Calculated properties

compound, symmetry, case, functional, DOS within ~0.4 eV of EF [states/eV per atom]
NbS4Se4W3, "P-6m2, No. 187", "neutral tungsten-on-selenium antisite (site 2 of 2), 36-site supercell", r2SCAN+rVV10, 0.259